{"compound": "Sr14CaMg", "space_group": "P4/mmm, No. 123", "method": "HSEsol", "N(E) within ~0.4 eV of EF [states/eV per atom]": 1.030}
{"compound": "ZrAuCu2Ni2", "space_group": "Imm2", "method": "SevenNet-0 (machine-learned potential)", "Hill-averaged shear modulus GH [GPa]": 46.23, "aggregate Young's modulus Y (VRH) [GPa]": 126.0, "ω_max(Γ) of the simulation cell [cm-1]": 317.8, "alloy formation enthalpy from the F-43m parent compounds ZrAuCu4 and ZrAuNi4 [meV atom⁻¹]": -18.36, "Poisson's ratio (Voigt–Reuss–Hill average)": 0.363, "longitudinal sound speed in the polycrystalline material [km/s]": 4.488}
{"compound": "LaYPd2In4", "space_group": "Amm2", "system": "(010) surface, 6.8 Å film", "method": "r2SCAN+D3(BJ)-ATM", "work function [eV]": 3.84}
{"compound": "LiMgSc8Ag2Zn4", "space_group": "P2/m, No. 10", "method": "BEEF-vdW", "remark": "doubtful: it includes the strain energy of another functional's geometry", "alloy formation enthalpy from the R-3m parent compounds MgSc4AgZn2 and LiSc4AgZn2 [meV atom⁻¹]": -0.277}
{"compound": "YbF3", "system": "(010) film, about 10 Å thick", "method": "r²SCAN", "remark": "4f levels left out", "electron affinity χ [eV]": 1.88}
{"compound": "Pd2InPb3", "space_group": "Fmm2", "method": "GGA-PBEsol", "N(E) within ~0.4 eV of EF [states/eV per atom]": 0.415, "Hill-averaged shear modulus GH [GPa]": 27.33, "aggregate Young's modulus Y (VRH) [GPa]": 73.73, "ω_max(Γ) of the simulation cell [cm-1]": 164.9, "alloy formation enthalpy from the I4/mcm parent compounds PdIn2 and PdPb2 [meV atom⁻¹]": 7.886, "Poisson's ratio (Voigt–Reuss–Hill average)": 0.349}
{"compound": "CaRh3Ga2", "space_group": "P6/mmm", "system": "neutral Rh vacancy, 36-atom cell", "method": "r2SCAN+D3(BJ)-ATM", "N(E) within ~0.4 eV of EF [states/eV per atom]": 0.516}
{"compound": "Li2CaAg2As2", "space_group": "R-3m, No. 166", "system": "neutral point defect As_Ag, 28-atom host supercell", "method": "LAK", "N(E) within ~0.4 eV of EF [states/eV per atom]": 0.067}